Crystal; Case; Functional; Remark; Result
aqueous cleavage of the Al-O bond of Al(OH)2(H2O)-OSi(OH)3 (a cluster model of a silicate of Al) by acid hydrolysis with H3O⁺; hydrolysis reaction, 3 additional explicit waters, etchant concentration 1 mol/L; ωB97M-V/SMD//B3LYP-D4; "this method missed its lab check; includes the metal's uptake of water; the metal may hold too few waters; forms with a further bridge, which can be much lower, were left out"; "relative electronic energy of the pre-reactive complex (separated reactants set to zero) -108.3 kJ/mol; classical barrier height for Al–O bond rupture relative to separated reactants -45.4 kJ/mol; electronic energy of the post-reaction complex with respect to the separated reactants -58.2 kJ/mol"
rupture of the Si–N linkage of Si(OH)3–NH2 (a molecular model of silicon nitride) on reaction with the F⁻ ion in water; no further explicit waters, etchant at 1 mol/L, associative path; ωB97M-V/SMD//B3LYP-D4; "this method missed its lab check; with so few waters the separated reactants lie too high, so the etchant seems too reactive"; "relative electronic energy of the pre-reactive complex (separated reactants set to zero) -53.7 kJ/mol; electronic energy of TS1 (Si–F bond formation) relative to the isolated reactants -18.0 kJ/mol; electronic energy of INT (adduct) relative to infinitely separated reactants -65.8 kJ/mol; electronic energy of the second transition state (Si–N bond breaking) with respect to the isolated reactants -52.6 kJ/mol; electronic energy of the post-reaction complex with respect to the separated reactants -98.9 kJ/mol"
Ge–Si bond scission in aqueous GeH2(SiH3)-SiH3, a molecular model of SiGe, by H2O with the aid of NH3; 3 additional explicit water molecules, 1 M etchant, direct pathway without adduct formation; ωB97M-V/SMD//B3LYP-D4; this method missed its lab check; "relative electronic energy of the pre-reactive complex (separated reactants set to zero) -24.1 kJ/mol; electronic energy of intermediate IM (target bond cleaved, entering group bonded to the central atom) measured from the separated-reactant limit 90.8 kJ/mol; electronic energy of the hydrogen-transfer transition state (TS2) referenced to the infinitely separated reactants 112.2 kJ/mol; electronic energy of the post-reaction complex with respect to the separated reactants -11.8 kJ/mol"
the aqueous cleavage of the Si-O bond of Si(OH)2-O in the ring Si(OH)2O(Si(OH)2O)2 (a cluster model of strained SiO2) by OH⁻; 3 further explicit waters, etchant at 1 mol/L, associative path; ωB97M-V/SMD//B3LYP-D4; this method missed its lab check; "relative electronic energy of the pre-reactive complex (separated reactants set to zero) -124.6 kJ/mol; electronic energy of TS1 (Si–O bond formation and 2 H transfers) relative to the separated reactants -65.0 kJ/mol; electronic energy of INT (adduct) relative to infinitely separated reactants -114.9 kJ/mol; electronic energy of the second transition state (Si–O bond breaking) with respect to the isolated reactants -87.6 kJ/mol; electronic energy of the post-reaction complex with respect to the separated reactants -119.4 kJ/mol"
breaking of the Si–N bond by an aqueous OH⁻ ion in a Si(OSiH3)2(OH)-NHSiH3 cluster representing silicon oxynitride; associative pathway, 3 additional explicit waters, etchant concentration 1 mol/L; ωB97M-V/SMD//B3LYP-D4; this method missed its lab check; "relative electronic energy of the pre-reactive complex (separated reactants set to zero) -84.4 kJ/mol; ΔE_elec of TS1 (Si–O formation, H transfer) vs. separated reactants -43.6 kJ/mol; electronic energy of INT1 (adduct) relative to the isolated reactants -90.2 kJ/mol; electronic energy of the hydrogen-transfer transition state (TS2) referenced to the infinitely separated reactants -44.8 kJ/mol; electronic energy change on forming the second intermediate (an adduct) from the isolated reactants -55.5 kJ/mol; electronic energy of the third transition state (Si–N bond breaking with hydrogen transfer) with respect to the isolated reactants -55.3 kJ/mol"
the aqueous cleavage of the Ge-O bond of Ge(OH)2F-OGe(OH)3 (a cluster model of GeO2) by HF; 3 further explicit waters, etchant at 1 mol/L, associative path; ωB97M-V/SMD//B3LYP-D4; this method missed its lab check; "relative electronic energy of the pre-reactive complex (separated reactants set to zero) -54.9 kJ/mol; ΔE_elec of TS1 (Ge–F formation, H transfer) vs. separated reactants -48.1 kJ/mol; electronic energy of INT1 (adduct) relative to the isolated reactants -81.1 kJ/mol; electronic energy of the hydrogen-transfer transition state (TS2) referenced to the infinitely separated reactants -68.9 kJ/mol; electronic energy change on forming the second intermediate (an adduct) from the isolated reactants -74.8 kJ/mol; electronic energy of TS3 (Ge–O bond formation) relative to separated reactants -56.8 kJ/mol"
the aqueous cleavage of the Ga-P bond of Ga(OH)2(H2O)-PH2 (a cluster model of GaP) by HF; 4 further explicit waters, etchant at 1 mol/L, a path on which the metal first binds the new group; ωB97M-V/SMD//B3LYP-D4; "this method missed its lab check; includes the metal's uptake of water; the metal may hold too few waters"; "relative electronic energy of the pre-reactive complex (separated reactants set to zero) -85.9 kJ/mol; electronic energy of the first transition state relative to the separated reactants (H transfer) -14.3 kJ/mol; electronic energy of the first intermediate relative to the separated reactants (with the bond whole and no new group other than water on the metal) -36.2 kJ/mol; relative electronic energy of TS2 (Ga–F bond forming, separated reactants = 0) -28.2 kJ/mol; second-intermediate electronic energy (bond not yet cleaved, incoming non-water group coordinated to the metal, zero at infinitely separated reactants) -78.1 kJ/mol; electronic energy of TS3 (Ga-P bond cleavage) relative to the separated reactants -79.6 kJ/mol"
H3O⁺-mediated Ga–N bond hydrolysis in Ga(OH)2(H2O)–NHGa(OH)2(H2O) (GaN cluster model) in aqueous solution; hydrolysis reaction, 3 additional explicit waters, etchant concentration 1 mol/L; ωB97M-V/SMD//B3LYP-D4; "this method missed its lab check; includes the metal's uptake of water; the metal may hold too few waters; forms with a further bridge, which can be much lower, were left out"; "relative electronic energy of the pre-reactive complex (separated reactants set to zero) -111.9 kJ/mol; classical barrier height for Ga–N bond rupture relative to separated reactants -37.1 kJ/mol; electronic energy of the post-reaction complex with respect to the separated reactants -116.6 kJ/mol"
Ge-H bond scission by HF in GeH(GeH3)(OH)-H (a Ge model cluster) in water; 3 additional explicit water molecules, 1 M etchant, direct pathway without adduct formation; ωB97M-V/SMD//B3LYP-D4; this method missed its lab check; "relative electronic energy of the pre-reactive complex (separated reactants set to zero) -33.0 kJ/mol; electronic energy of the transition state relative to the separated reactants (Ge-F forms, Ge-H breaks and 4 H transfers) 82.6 kJ/mol; electronic energy of the post-reaction complex with respect to the separated reactants -41.4 kJ/mol"
Ge-H bond cleavage in GeH(SiH3)F-H (SiGe cluster model) by aqueous HF2⁻; associative pathway, 3 additional explicit waters, etchant concentration 1 mol/L; ωB97M-V/SMD//B3LYP-D4; this method missed its lab check; "relative electronic energy of the pre-reactive complex (separated reactants set to zero) -35.5 kJ/mol; electronic energy of INT (adduct) relative to infinitely separated reactants -38.6 kJ/mol; electronic energy of TS2 (Ge–H bond cleavage and H transfer) relative to separated reactants 65.8 kJ/mol; electronic energy of the post-reaction complex with respect to the separated reactants -54.2 kJ/mol"
H3O⁺-mediated Ga–As bond hydrolysis in Ga(OH)2(H2O)–AsH2 (GaAs cluster model) in aqueous solution; 1 further explicit water, etchant at 1 mol/L, hydrolysis; ωB97M-V/SMD//B3LYP-D4; "this method missed its lab check; includes the metal's uptake of water; the metal may hold too few waters; with so few waters the separated reactants lie too high, so the etchant seems too reactive"; "relative electronic energy of the pre-reactive complex (separated reactants set to zero) -92.8 kJ/mol; electronic energy of the first transition state relative to the separated reactants (H transfer) -2.1 kJ/mol; electronic energy of the intermediate relative to the separated reactants (with the bond whole and no new group other than water on the metal) -58.4 kJ/mol; electronic energy of the post-reaction complex with respect to the separated reactants -52.0 kJ/mol"
Ge–Ge bond cleavage in the SiGe cluster model GeH(SiH3)2-GeH3 by F⁻ in aqueous solution; 3 additional explicit water molecules, 1 M etchant, direct pathway without adduct formation; ωB97M-V/SMD//B3LYP-D4; this method missed its lab check; "relative electronic energy of the pre-reactive complex (separated reactants set to zero) -24.4 kJ/mol; electronic energy of the first transition state relative to the separated reactants (Ge-F forms, Ge-O forms and Ge-Ge breaks) 88.9 kJ/mol; electronic energy of intermediate IM (target bond cleaved, entering group bonded to the central atom) measured from the separated-reactant limit 78.9 kJ/mol; electronic energy of the hydrogen-transfer transition state (TS2) referenced to the infinitely separated reactants 120.6 kJ/mol; electronic energy of the post-reaction complex with respect to the separated reactants 21.8 kJ/mol"
Si–Cl bond cleavage by OH⁻ in aqueous solution in the Si(OSiH3)2(OH)-Cl cluster model of SiO2 with residual Cl; 3 additional explicit water molecules, 1 M etchant, direct pathway without adduct formation; ωB97M-V/SMD//B3LYP-D4; this method missed its lab check; "relative electronic energy of the pre-reactive complex (separated reactants set to zero) -99.5 kJ/mol; electronic energy of the transition state relative to the separated reactants (Si-O forms, Si-Cl breaks and 3 H transfers) -63.9 kJ/mol; electronic energy of the post-reaction complex with respect to the separated reactants -196.3 kJ/mol"
aqueous cleavage of the Si-O bond of SiH(OH)2-OSiH3 (a cluster model of hydrogen silsesquioxane) by water (helped by H3PO4); associative pathway, 3 additional explicit waters, etchant concentration 1 mol/L; ωB97M-V/SMD//B3LYP-D4; this method missed its lab check; "relative electronic energy of the pre-reactive complex (separated reactants set to zero) -52.3 kJ/mol; electronic energy of TS1 (Si–O bond formation) relative to the isolated reactants -5.7 kJ/mol; electronic energy of INT1 (adduct) relative to the isolated reactants -11.5 kJ/mol; electronic energy of the hydrogen-transfer transition state (TS2) referenced to the infinitely separated reactants 15.6 kJ/mol; electronic energy change on forming the second intermediate (an adduct) from the isolated reactants 12.2 kJ/mol; electronic energy of the third transition state (Si–O bond breaking with hydrogen transfer) with respect to the isolated reactants 20.8 kJ/mol"
Si-Br bond cleavage in SiH(SiH3)2-Br (cluster model of halogen-etched Si) by aqueous HF2⁻; associative pathway, 3 additional explicit waters, etchant concentration 1 mol/L; ωB97M-V/SMD//B3LYP-D4; this method missed its lab check; "relative electronic energy of the pre-reactive complex (separated reactants set to zero) -34.0 kJ/mol; ΔE_elec of TS1 (Si–F formation, H transfer) vs. separated reactants -36.3 kJ/mol; electronic energy of INT (adduct) relative to infinitely separated reactants -78.4 kJ/mol; electronic energy of the second transition state (Si–Br bond breaking) with respect to the isolated reactants 6.7 kJ/mol; electronic energy of the post-reaction complex with respect to the separated reactants -98.2 kJ/mol"
cleavage of the Si–Ge bond by aqueous OH⁻ in the Si(OH)3-GeH3 cluster model of SiGe; associative pathway, 3 additional explicit waters, etchant concentration 1 mol/L; ωB97M-V/SMD//B3LYP-D4; this method missed its lab check; "relative electronic energy of the pre-reactive complex (separated reactants set to zero) -87.9 kJ/mol; ΔE_elec of TS1 (Si–O formation, H transfer) vs. separated reactants -43.0 kJ/mol; electronic energy of INT1 (adduct) relative to the isolated reactants -81.7 kJ/mol; electronic energy of the second transition state (Si–Ge bond breaking) with respect to the isolated reactants -75.5 kJ/mol; INT2 electronic energy relative to infinitely separated reactants (bond broken, new substituent on the central atom) -120.3 kJ/mol; ΔE(TS3, H transfer) relative to isolated reactants -90.1 kJ/mol"
the aqueous cleavage of the Si-O bond of Si(OSiH3)3-OH (a cluster model of SiO2) by F⁻; 3 further explicit waters, etchant at 1 mol/L, associative path; ωB97M-V/SMD//B3LYP-D4; this method missed its lab check; "relative electronic energy of the pre-reactive complex (separated reactants set to zero) -55.6 kJ/mol; electronic energy of TS1 (Si–F bond formation) relative to the isolated reactants -40.5 kJ/mol; electronic energy of INT (adduct) relative to infinitely separated reactants -62.3 kJ/mol; electronic energy ΔEel of the second TS (H transfer with rupture of the Si–O bond) referenced to the infinitely separated reactants 25.1 kJ/mol; electronic energy of the post-reaction complex with respect to the separated reactants -62.0 kJ/mol"
Ge–H oxidation reaction of GeH2(GeH3)-H (a model cluster for germanium) with the HO2⁻ ion in aqueous solution; concerted oxidation with 3 additional explicit waters, etchant concentration 1 mol L⁻¹; ωB97M-V/SMD//B3LYP-D4; this method missed its lab check; "relative electronic energy of the pre-reactive complex (separated reactants set to zero) -22.1 kJ/mol; electronic energy of the post-reaction complex with respect to the separated reactants -387.2 kJ/mol"
aqueous cleavage of the Si-N bond of SiF3-N(SiH3)2 (a cluster model of silicon nitride) by HO2⁻ (keeping its O-O bond); associative pathway, 3 additional explicit waters, etchant concentration 1 mol/L; ωB97M-V/SMD//B3LYP-D4; this method missed its lab check; "relative electronic energy of the pre-reactive complex (separated reactants set to zero) -29.8 kJ/mol; electronic energy of INT1 (adduct) relative to the isolated reactants -135.6 kJ/mol; relative electronic energy of TS2 (Si–O bond forming, separated reactants = 0) -104.2 kJ/mol; electronic energy change on forming the second intermediate (an adduct) from the isolated reactants -115.5 kJ/mol; relative electronic energy of TS3 (transfer of 4 H, separated reactants = 0) -70.8 kJ/mol; ΔE_elec of the adduct intermediate Int3 vs. separated reactants -129.5 kJ/mol"
the aqueous cleavage of the Si-O bond of SiH2(OH)-OSiH3 (a cluster model of hydrogen silsesquioxane) by F⁻; 3 further explicit waters, etchant at 1 mol/L, associative path; ωB97M-V/SMD//B3LYP-D4; this method missed its lab check; "relative electronic energy of the pre-reactive complex (separated reactants set to zero) -45.6 kJ/mol; electronic energy of TS1 (Si–F bond formation) relative to the isolated reactants -29.5 kJ/mol; electronic energy of INT (adduct) relative to infinitely separated reactants -52.7 kJ/mol; electronic energy of the post-reaction complex with respect to the separated reactants -29.7 kJ/mol"
the aqueous cleavage of the Si-Ge bond of SiH2(OH)-GeH3 (a cluster model of SiGe) by F⁻; 3 further explicit waters, etchant at 1 mol/L, associative path; ωB97M-V/SMD//B3LYP-D4; this method missed its lab check; "relative electronic energy of the pre-reactive complex (separated reactants set to zero) -43.7 kJ/mol; electronic energy of INT1 (adduct) relative to the isolated reactants -42.6 kJ/mol; electronic energy of the second transition state (Si–Ge bond breaking) with respect to the isolated reactants -36.3 kJ/mol; INT2 electronic energy relative to infinitely separated reactants (bond broken, new substituent on the central atom) -43.5 kJ/mol; ΔE(TS3, H transfer) relative to isolated reactants -22.8 kJ/mol; electronic energy of the post-reaction complex with respect to the separated reactants -112.1 kJ/mol"
the aqueous cleavage of the Si-N bond of Si(NHSiH3)2(NH2)-NHSiH3 (a cluster model of silicon nitride) by water; 3 further explicit waters, in pure water, associative path; ωB97M-V/SMD//B3LYP-D4; this method missed its lab check; "relative electronic energy of the pre-reactive complex (separated reactants set to zero) -35.1 kJ/mol; electronic energy of TS1 (Si–O bond formation) relative to the isolated reactants 28.2 kJ/mol; electronic energy of INT1 (adduct) relative to the isolated reactants -63.4 kJ/mol; electronic energy of TS2 (2 H transfers) relative to the separated reactants 6.1 kJ/mol; electronic energy change on forming the second intermediate (an adduct) from the isolated reactants -31.0 kJ/mol; electronic energy of TS3 (Si-N bond cleavage) relative to the separated reactants -26.6 kJ/mol"
scission of the Si-N bond of SiF3-NHSiH3 (a Si3N4 model cluster) by NH2O⁻ in aqueous solution; associative pathway, 3 additional explicit waters, etchant concentration 1 mol/L; ωB97M-V/SMD//B3LYP-D4; this method missed its lab check; "relative electronic energy of the pre-reactive complex (separated reactants set to zero) -65.5 kJ/mol; ΔE_elec of TS1 (Si–N formation, H transfer) vs. separated reactants -49.5 kJ/mol; electronic energy of INT1 (adduct) relative to the isolated reactants -107.6 kJ/mol; electronic energy of the second transition state relative to the separated reactants (Si-O forms and Si-N breaks) -83.5 kJ/mol; electronic energy change on forming the second intermediate (an adduct) from the isolated reactants -147.3 kJ/mol; electronic energy of TS3 (Si–O bond formation) relative to separated reactants -106.1 kJ/mol"
the aqueous cleavage of the Si-Si bond of SiH2(OH)-Si(SiH3)2GeH3 (a cluster model of SiGe) by water; 3 further explicit waters, in pure water, direct path with no adduct; ωB97M-V/SMD//B3LYP-D4; this method missed its lab check; "relative electronic energy of the pre-reactive complex (separated reactants set to zero) -37.9 kJ/mol; electronic energy of the first transition state relative to the separated reactants (Si-O forms, Si-Si breaks and H transfer) 25.4 kJ/mol; electronic energy of intermediate IM (target bond cleaved, entering group bonded to the central atom) measured from the separated-reactant limit -5.6 kJ/mol; electronic energy of the hydrogen-transfer transition state (TS2) referenced to the infinitely separated reactants 8.6 kJ/mol; electronic energy of the post-reaction complex with respect to the separated reactants -120.2 kJ/mol"